Q: What does r²SCAN+rVV10 give for an Al atom (bonded to 3 N, and to O of the surface) of intact adsorbed Al(NMe2)3 on (2×2)-O_hcp/Ru(0001) at θ_O = 0.25 (θ = 0.99 nm⁻²)?
A: The d(Al–N) is 1.84 angstrom, the Al(adsorbate)-O(surface) bond distance is 1.81 angstrom and the height along the surface normal, measured from the adsorbate-free slab's topmost heavy atom is 1.9 angstrom.

Task: estimate the HSE06-D3(BJ)//r²SCAN+rVV10 with a CCSD(T) cluster correction result for the etch step (*Si)Si(OH)3 + H2O(g) + H2O(g) → *SiH + H2O(g) + Si(OH)4(g) (H2O breaking the last Si-Si back bond, with a second H2O as the proton's relay; once the site has reacted with 2 H2O) on H/Si(111) at a coverage of one H on every top-layer Si atom (simulation box with 1.15 nm² in-plane area) (remark: not checked against measurements; may include the relief of strain in an etched pit).
Answer: reaction energy from separated reactants to separated products -1.44 eV, E(adsorbed products) − E(separated reactants) -2.19 eV and ΔE_des for removal of both gas-phase products 0.75 eV

Q: What does r²SCAN+rVV10 give for monoclinic (P21/c) HfO2 (clamped to the polar phase's (101) plane at -2% biaxial strain, in its own lowest orientation) (remark: not checked against measurements; the monoclinic phase is strongly distorted)?
A: The shortest lattice parameter of the pseudocubic cell is 4.918 angstrom, the intermediate axis length of the pseudocubic unit cell is 5.176 angstrom and the length of the longest pseudocubic cell edge is 5.470 angstrom.

Task: estimate the RPBE//rev-vdW-DF2 result for H loss from cyclo[C(CHCH3)CCHCHCH]* to the surface, giving cyclo[C(CCH3)CCHCHCH]* + H*, on Ni/Si-terminated NiSi(111) (remark: not checked against measurements).
Answer: energy of reaction with all species adsorbed separately 0.03 eV

Task: estimate the LAK with a full core hole on r²SCAN geometries result for an O atom (of a hydroxyl; neighbours Zn at 1.98 Å (which has 4 O), In at 2.20 Å (6 O), In at 2.46 Å (6 O); H at 0.980 Å; 0.98 Å from the defect) at interstitial H (charge +1; as a hydroxyl; nearest metals Zn at 2.4 Å, In at 2.7 Å, In at 2.9 Å, Zn at 2.9 Å and In at 2.9 Å) in InGaZnO4 in the amorphous phase (remark: such values missed their lab check; a learned potential made the glass; includes a lasting rearrangement of the glass).
Answer: chemical shift of the O K absorption edge onset vs. the same atom with the defect absent 1.72 eV and shift in the center of gravity of the O K-edge absorption relative to the same atom without the defect 0.77 eV

Task: estimate the r²SCAN+rVV10 result for wurtzite AlN co-doped with Mg (4.17% of cation sites) and Zr (4.17% of cation sites) (zero stress, single Al44Mg2Zr2N48 SQS, monodomain state) (remark: not checked against measurements).
Answer: piezoelectric coefficient e33 1.72 C/m², piezoelectric coefficient e31 -0.63 C/m², piezoelectric coefficient e15 -0.32 C/m² and substrate-clamped piezoelectric coefficient (e31,f) -1.21 C/m²

Q: What does RPBE give for Mo self-diffusion along the Σ17 (530)[001] symmetric tilt grain boundary in bcc Mo (remark: the same calculation in r2SCAN missed its lab check)?
A: The molybdenum vacancy migration barrier in the [001] direction is 0.98 eV, the molybdenum vacancy migration barrier in the [3-50] direction is 0.98 eV and the migration energy of the Mo self-interstitial atom (SIA) in the [001] direction is 0.72 eV.

Q: What does LDA give for AlN (wurtzite), Sc content 8.33% of cation sites ((0001) film, εxx = εyy = -1%, single SQS cell (Al44Sc4N48)) (remark: not checked against measurements)?
A: The static dielectric constant perpendicular to c at fixed strain is 8.37 and the static dielectric constant along c at fixed strain is 10.10.

Task: estimate the LAK on r²SCAN geometries result for an O atom (bonded to 1 Ga and 2 Zn; 1.71 Å from the defect) at interstitial H (charge +1; as a hydroxyl; nearest metals Zn at 2.4 Å, Ga at 2.4 Å, Ga at 2.5 Å, Ga at 2.5 Å and Zn at 2.6 Å) in amorphous InGaZnO_x (In/Ga/Zn molar ratio 1/3/6) (remark: such values missed their lab check; a learned potential made the glass; includes a lasting rearrangement of the glass).
Answer: ¹⁷O QCC (C_Q) 4.71 MHz

Q: What does transition-state theory on rev-vdW-DF2//r²SCAN+rVV10 give for butylphosphonic acid adsorbed on bare Pt(111) slab (lateral cell area 1.07 nm², under 10 Pa of gas) (remark: this method missed its lab check on desorption; its electronic state is in doubt)?
A: The common logarithm of the fraction of sites occupied by the intact molecule at equilibrium at 250 °C, disregarding reactions is -2.8.

Task: estimate the BEEF-vdW on rescaled rev-vdW-DF2 geometries result for Pt in place of one Si atom 2.5 Å below the Si-terminated tetragonal MoSi2(112) surface (remark: the same calculation in rev-vdW-DF2 missed its lab check on pure metals).
Answer: Pt-for-Si substitution energy vs. solid platinum and silicon 1.70 eV and seg. energy (ref. like site at depth 4.4 Å, negative favors this site) -0.56 eV

Task: estimate the r²SCAN+rVV10//rev-vdW-DF2 result for the elementary step Al(CH2CHCH2)(C2H5)2* → Al(C2H5)2* + CH2CHCH2* on RhAl(110) with mixed Al/Rh termination (remark: this method puts whole depositions too far uphill).
Answer: energy of reaction with all species adsorbed separately -0.35 eV